Simulation summary

According to r2SCAN, an O atom (bonded to 3 In and 1 Ga; 2.26 Å from the defect) at interstitial H (charge -1; as a hydroxyl; nearest metals Zn at 2.5 Å, In at 2.6 Å, In at 2.7 Å, In at 2.7 Å and In at 2.7 Å) in amorphous InGaZnO4 (cooled at 3 K/ps) (remark: such values missed their lab check; a learned potential made the glass; metals trap two of the electrons, and in HSE06 such forms are almost never as stable as charge +1; includes a lasting rearrangement of the glass) has a quadrupole coupling C_Q of ¹⁷O of -3.82 MHz and a field-gradient asymmetry η of 0.55.
At the r²SCAN+rVV10 level, the band of the bend of CH bonded to two C and two Ta (mixed with the skeletal bend at CH bonded to two C and two Ta; the 9th highest in wavenumber of 9 such; one mode per cell) at the reacting site after the step RuCp2 → Ru(C5H5)* + C5H5* on bare Ta(110) (1.2 nm² cell) (remark: such values missed their lab check in r2SCAN+rVV10; the product may have lower forms) shows a harmonic wavenumber of 725 cm-1.
According to DD-r²SCAN, Ti on the In site (Ti_In) in ZB indium(III) phosphide (total magnetic moment 0 μB for q = +1 and 1 μB for q = 0) has a mass-weighted displacement ΔQ between the charge states (+1/0) of 1.46 amu^½ Å and a largest displacement of an atom between the charge states (+1/0) of 0.06 Å.
According to r²SCAN+rVV10//rev-vdW-DF2, the conversion of surface-bound CH3CH(CH3)OH to surface-bound CH3CH(CH2)OH and one H adatom on Ru(0001) with acac preadsorbed at an areal density of 2.5 nm⁻² (1.59 nm² cell, acac: acetylacetonate) (remark: the same calculation in rev-vdW-DF2 missed its lab check on clean surfaces' barriers) has an activation barrier from the adsorbed reactant of 0.80 eV.
According to r2SCAN, a N–Sc defect pair (N_i–Sc_Al) in 2H-aluminium nitride (net charge -3 e) has a Bader charge of Al (one atom 4.7 Å from the defect's centre) of 2.39 e.
At the RPBE//r²SCAN+rVV10 level, the reaction OH(surface) + 1/2 F2(g) → F(surface) + 1/2 O2(g) + 1/2 H2(g) on GaN(10-10) with 4.1 × 10¹⁴ OH cm⁻² replaced by F, starting from one OH per top Ga and one H per top N (simulation cell with a 0.99 nm² cross-section parallel to the surface) (remark: not checked against measurements) shows a mean reaction energy (from zero up to this coverage) of -0.67 eV.
At the PBEsol ΔSCF on HSE06 geometries level, an Al atom (bonded to 5 O at 1.81 to 1.98 Å and 1 F at 2.10 Å; bonded to the added F; 1.8 Å into the amorphous Al2O3 from the interface at the Ga face (0001) of Al0.25Ga0.75N) at an O vacancy with added F (charge +1; 0.8 Å into the amorphous Al2O3 from the interface at the Ga face (0001) of Al0.25Ga0.75N) in a stack of Al2O3 on Al0.25Ga0.75N(0001) (remark: atoms' shifts narrowly missed their lab check; one small model of the interface; the glass has partly ordered; the frozen core made Al's shifts 12% off in test molecules; includes this model's interface dipole) shows a core-level Al 2p binding-energy shift (relative to the mean line inside the Al0.25Ga0.75N without the defect) of 1.53 eV, an initial-state part of the Al 2p shift (relative to the mean line inside the Al0.25Ga0.75N without the defect) of 0.93 eV and a final-state (screening) part of the Al 2p shift (relative to the mean line inside the Al0.25Ga0.75N without the defect) of 0.60 eV.
At the PBEsol ΔSCF on r²SCAN+rVV10 geometries level, a surface Si atom (bonded to 3 N and H; 0.4 Å below the adsorbate-free surface's top heavy atom; one of 3 alike) beside intact adsorbed trisilylamine on clean β-Si3N4(0001) surface (adsorbed at an areal density of 0.67/nm²) (remark: its lab check passed, but had no case like this; the surface is metastable, as it has a lower form; at best metastable, as a reacted form is lower) shows a core-level Si 2p3/2 binding energy (from the vacuum level of the adsorbate-free surface, calibrated to one measured line) of 106.86 eV and a core-level Si 2p3/2 binding-energy shift (relative to the substrate's own line) of 0.13 eV.